DFT results

r2SCAN on r2SCAN+rVV10 geometries predicts that a C atom (in C6H19AlHfN3O2; bonded to 3 H and N; one of 6 alike) of the adsorbed product of the step Al-O-H* + Hf(NMe2)4 → Al-O-Hf(NMe2)3* + HNMe2 (earlier: AlMe3 monomer binds at O-H and loses Me as CH4, then H2O replaces the grafted group's Me with OH, releasing CH4 (twice)) on α-cristobalite SiO$_2$(101) with 4.9 Q³ silanols/nm² (adsorbed at a surface density of 0.61 × 10¹⁴ per cm²) (remark: the product may have lower forms) has a C Bader charge (ground state) of 0.45 e, a C Bader charge (core-hole state, incl. hole charge) of -0.72 e, a Bader electrons gained by the adsorbate upon core-hole creation (overestimates the charge transfer) of 0.06 and a range of initial-state C 1s core-level shifts among like atoms (max − min) of 0.54 eV.